Simulation summary

## YInAlN3 (yttrium indium aluminum nitride) (P3m1)
PBEsol results
m_e*: 0.43 m0

## Al2AsP (P3m1), 3/3 SL
PBE results
m_e*: 0.40 m0

## Pb3CdTe2Se2 (Cm), 1/1 SL
PBEsol results
remark: doubtful
m_e*: 0.18 m0

## orthorhombic calcium chloride (Pnnm)
PBEsol results
m_e*: 0.89 m0

## YBiSc2O6 (yttrium bismuth scandium oxide) (P-6m2), 2/2 SL
PBE results
m_e*: 0.51 m0

## Ge2SSe (Cm)
LDA results
remark: doubtful: the gap is so narrow that the bands may be inverted
m_e*: 0.13 m0

## NaLiAs2Se4 (Cm), 2/2 SL
PBEsol results
remark: doubtful
m_e*: 0.11 m0

## BaSrZrSnO6 (P4/mmm), 2 + 2 superlattice
PBE results
m_e*: 0.33 m0